First-principles data

| Formula | Space group | System | Theory | Remark | Result |
|---|---|---|---|---|---|
| BaCoP$_2$O$_7$ | P$\bar{1}$ | oxygen-site nitrogen (site 2 of 7), with 7.14% nitrogen | DFT-HSE06 | doubtful: two programs disagree under PBEsol | calculated gap between filled and empty levels 2.657 eV |
| Sr3Al2Ge4 | C2/m | (110) surface, 15.8 Å film | DFT-HSE06 | doubtful: the differences between the cells may be largely numerical noise or rounding | work function 3.00 eV |
| (001) MgAgBi surface | P4/nmm | 20.6 Å slab | DFT-HSE06 | - | density of states within about 0.2 eV of the Fermi level 0.137 states/eV per atom |
| BaAg$_2$AlSe$_4$ | I222 | - | DFT-PBEsol | without LO-TO splitting | top optical phonon 348 cm-1 |
| (100) GaAlAsSb surface | Pmm2 | 10.5 Å slab | DFT-HSE06 | - | mean distance to the nearest neighbour 2.518 Å; distance between the film's outermost nuclei 9.101 Å; shortest distance between two atoms 2.428 Å |
| AgS$_2$ | Pa$\bar{3}$ | - | DFT-r2SCAN | - | volume 19.8 Å³/atom |
| (010) SnTaNbO$_6$ surface | Cm | 7.7 Å slab | MACE-MPA-0 (machine-learned potential) | - | surface energy 0.48 J/m2 |
| ScAgZnAl | F-43m | - | DFT-r2SCAN | - | density of states within about 0.2 eV of the Fermi level 0.282 states/eV per atom; mean Fermi velocity 8.504 10⁵ m/s |
| (11$\bar{2}$0) scandium(III) telluride surface | R$\bar{3}$ | 14.1 Å slab | DFT-r2SCAN | - | ionization energy 5.72 eV |
| VPtGa | I4mm | neutral platinum vacancy, 27 atoms/cell | DFT (LDA) | - | density of states within about 0.4 eV of the Fermi level 0.758 states/eV per atom |
| MgCd$_5$S$_5$Se | P3m1 | selenium-site antimony, 1/4 substitution | DSH | - | calculated gap between filled and empty levels 0.000 eV |
| CsO2Cl | Cmcm | (100) surface, 6.5 Å film | DFT-PBEsol | - | surface energy 0.18 J/m2 |